DFT results

Within r²SCAN, the orthorhombic La$_{4}$O$_{4}$Se$_{2}$S (100) surface in Amm2 (outermost layer half a layer of LaO, subsurface Se) is found to have a filled surface states above valence top of 0.37 eV, an empty surface states below conduction bottom of 0.16 eV and a tensile surface stress averaged over directions of 0.2 N/m. Within r²SCAN, a dilute Cu solute in Pt in Fm-3m (remark: it replaces Pt) is found to have a heat of solution from its element of -0.55 eV, a heat of solution at saturation of 0.11 eV, a change of volume of -3.2 Å³ per solute atom and a strongest binding with a neighbouring vacancy of -0.15 eV. the monoclinic Al$_{2}$Cu$_{2}$Te$_{3}$Se (110) surface in C2 (outermost layer Cu, subsurface Te, from the bulk band edges) was studied in r2SCAN+rVV10, where its ionization energy equals 4.94 eV. Within r²SCAN, the monoclinic BaPO$_{3}$F (100) surface in P2$_{1}$/c (outermost layer Ba, subsurface O) is found to have an outer atoms move out from slab middle (Ba) of -0.30 Å. Within r2SCAN+rVV10 with HSE06 band edges, a S atom occupying a P lattice site in triclinic AlK$_{3}$P$_{2}$ in P$\bar{1}$ (site 2i at 0.41 0.41 0.96) (remark: further charges may be stable) is found to have a unpaired electrons (charge +1) of 0.00 and a unpaired electrons (charge 0) of 1. H in an interstitial position in hexagonal CdSe in P6$_{3}$mc was studied in HSE06, where its transition level above valence band (+1/0) equals 1.54 eV and its transition level below conduction band (+1/0) equals 0.02 eV. Within r²SCAN, the hexagonal NbGe$_{2}$ (11$\bar{2}$1) surface in P6$_{2}$22 (outermost layer NbGe$_{2}$, subsurface NbGe$_{2}$ and NbGe$_{2}$) is found to have a tensile surface stress averaged over directions of 1.2 N/m. A Ga atom occupying a Zr lattice site next to a Sr atom occupying a Zr lattice site in monoclinic ZrO$_{2}$ was studied in r²SCAN (remark: the host may rearrange around Ga_Zr–Sr_Zr(-1)), where its transition level above valence band (-1/-3) equals 1.16 eV. Within r²SCAN, the monoclinic V$_{3}$TiO$_{9}$ (10$\bar{1}$) surface in C2/c (outermost layer O, subsurface O) is found to have a mean surface energy of 0.45 J/m² and a mean tensile surface stress averaged over directions of 1.4 N/m. The (110) surface of cubic InNi4Tm in F-43m, No. 216 (top layer TmNi2In, then 2 Ni and, on the other side, top layer 2 Ni, then TmNi2In) was studied in r²SCAN, where its mean surface energy equals 1.86 J/m² and its mean tensile surface stress averaged over directions equals 1.5 N/m. Within HSE06, S on O's site next to Sn on Zn's site in wurtzite ZnO in P63mc is found to have a binding energy (positive if they attract) (Fermi level at mid-gap) of 0.06 eV, a binding energy (positive if they attract) (Fermi level at the conduction band's bottom) of -0.13 eV and a binding energy (positive if they attract) (between neutral defects) of -0.13 eV. the monoclinic PtGeSeS$_{2}$ (001) surface in C2/m (outermost layer S, subsurface Ge) was studied in r2SCAN+rVV10, where its tensile surface stress averaged over directions equals 0.1 N/m. The O self-interstitial in clinopyroxene ZnSiO$_{3}$ (in the growth that favours it most) was studied in r2SCAN with HSE06 band edges, where its formation energy with Fermi level at valence band top (charge +1) equals 1.94 eV, its formation energy with Fermi level at valence band top (charge 0) equals 3.14 eV, its formation energy with Fermi level at valence band top (charge -1) equals 5.60 eV and its formation energy with Fermi level at valence band top (charge -2) equals 8.60 eV. the tetragonal GaFeY$_{2}$C (110) surface in P4/mmm (outermost layer half a layer of Y, subsurface FeGaC) was studied in r²SCAN, where its surface energy equals 1.87 J/m2. Zn on V's site in brannerite-type ZnV2O6 in C2/m (in the growth that favours it most) was studied in r2SCAN with HSE06 band edges (remark: further charges may be stable), where its formation energy with Fermi level in mid gap equals 4.26 eV. Bi on Ga's site in β-Ga2O3 in C2/m (site 4i at 0.34 0 0.19) was studied in HSE06 (remark: further charges may be stable), where its emission width at 300 K (electron capture at charge +1) equals 0.67 eV. A vanadium atom occupying a Ta lattice site in orthorhombic Pt$_{3}$Ta$_{2}$Se$_{8}$ in Pbam was studied in r2SCAN with HSE06 band edges, where its transition level above valence band (0/-1) equals 1.01 eV and its transition level below conduction band (0/-1) equals 0.16 eV. A self-localized hole in trigonal ordered Mg$_{0.5}$Hg$_{0.5}$S in P3m1 was studied in r²SCAN (remark: no self-trapped carrier was found), where its trapping energy equals 0.00 eV. A Ce atom occupying a Mg lattice site in wolframite-type WMgO$_{4}$ was studied in r2SCAN with HSE06 band edges (remark: further charges may be stable), where its transition level above valence band (+2/+1) equals 2.94 eV, its transition level below conduction band (+2/+1) equals 1.90 eV, its transition level above valence band (+1/0) equals 4.27 eV and its transition level below conduction band (+1/0) equals 0.57 eV. the monoclinic ordered GeTe$_{0.75}$Se$_{0.25}$ (001) surface in P2/c (outermost layer 2 Ge, subsurface Te$_{3}$Se) was studied in r2SCAN+rVV10, where its outer atoms move out from slab middle (Ge) equals -0.28 Å. the orthorhombic V$_{3}$ZnO$_{8}$ (110) surface in Iba2 (outermost layer O, subsurface O and 2 O, from the bulk band edges) was studied in HSE06, where its electron affinity equals 4.42 eV. Within r²SCAN, the triclinic La$_{2}$CP (001) surface in P1 (outermost layer half a layer of La, subsurface C) is found to have a work function of 2.01 eV. A configurationally random alloy of YAl$_{0.625}$V$_{0.375}$O$_{3}$ in Pnma was studied in r2SCAN+U, where its mean sizes of spin moments in atomic spheres (V) equals 1.49 μB. Within r2SCAN+rVV10 with HSE06 band edges, Nb on W's site in 3R-WSe2 in R3m (in the growth that favours it most) is found to have a formation energy with Fermi level in mid gap of -0.45 eV.